Computed values

| compound | space group | theory | remark | formation energy [eV per atom] |
|---|---|---|---|---|
| rhombohedral LaCoAl4Ge2 | R-3m, No. 166 | DFT (r2SCAN) | - | -0.5 |
| K2InBiI4Br2 | P1 | PET-OMat-S (machine-learned potential) | - | -1.1 |
| orthorhombic CsKAgSb | Ama2, No. 40 | SCAN | doubtful: it includes the strain energy of another functional's geometry | -0.5 |
| MoSnSSe3 | P3m1 | optB88-vdW | - | -0.3 |
| tetragonal Hf3ScTi4P4 | I4mm, No. 107 | MACE-MPA-0 (machine-learned potential) | - | -1.1 |
| monoclinic Sr2ZnPBi | P2_1/m, No. 11 | PET-OMAD-S+D3(BJ) (machine-learned potential) | - | -0.8 |
| trigonal NaLi2AcP2 | P-3m1, No. 164 | DFT (r2SCAN) | - | -1.1 |
| orthorhombic MnSn4 | Fmmm, No. 69 | DFT (r2SCAN) | - | 0.0 |
| Ti6Si2C | P-62m | hybrid DFT (HSE06) | - | -0.7 |
| tetragonal YAgZnAl2 | I4mm, No. 107 | SCAN | doubtful: it includes the strain energy of another functional's geometry | -0.5 |
| In2Ga3Sb5 | I-4m2 | hybrid DFT (HSE06) | - | -0.2 |
| tetragonal Cs2SiCl5I | I4mm, No. 107 | N12 | - | -1.4 |